SnTeS4 (Pmn21), sheet, 1 layer / TPSS / calculated VBM–CBM gap 0.9 eV
RhPt₃In (Cmcm, #63) / MACE-MPA-0 (machine-learned potential) / GH 57.94 GPa / E_VRH 158.1 GPa / VRH Poisson's ratio 0.364 / polycrystalline P-wave velocity 4.045 km s⁻¹ / polycrystalline shear wave velocity 1.869 km s⁻¹ / elastic-constant Debye temperature TD 248.3 K
MgZr₄Cu (P4/mmm, #123) / DFT-HSE06 (remark: doubtful: it includes the strain energy of another functional's geometry) / formation energy -0.1 eV/atom
Zr3Ti3FeSe2 (P31m) / HSEsol / calculated VBM–CBM gap 0.0 eV
SrAuP (P6̄m2, #187), (112̄0) facet, 6.4 Å thick film / DFT-HSE06 / conduction band minimum below the vacuum level 3.6 eV
AgCu8 (R-3), (0001) surface, 18.8 Å film / DFT-r2SCAN / calculated VBM–CBM gap 0.0 eV
Y₃PdIn₂Al₃ (P6̄2m, #189), (101̄0) facet, 12.3 Å thick film / DFT-HSE06 (remark: doubtful: it includes the strain energy of another functional's geometry) / surface energy σ 1.2 J/m^2
Be2Hg2STe3 (Pmm2), neutral S-on-Te antisite (next to 2 Be), 32-atom cell / DSH / calculated widest gap in the density of states around EF 1.060 eV / calculated E_gap (HOMO-LUMO) 1.060 eV
K₂CuSb (Cmcm, #63) / DFT-PBEsol / calculated VBM–CBM gap 1.1 eV
HfTi₃C₂N₂ (Pmmm, #47), neutral Hf vacancy, 32-atom host supercell / DFT-PBEsol / density of states N(E) averaged over approximately EF ± 0.4 eV 0.278 states/eV per atom
Mg₈Bi (I4/mmm, #139), (100) facet, 19.4 Å thick film / MS-PBEl (remark: doubtful: it includes the strain energy of another functional's geometry) / surface energy σ 0.7 J/m^2
K8BC7 (C222), close pair / HSE12 / calculated widest gap in the density of states around EF 1.821 eV / calculated E_gap (HOMO-LUMO) 1.821 eV / total magnetic moment per cell 2 μB / largest on-site spin moment 0.294 μB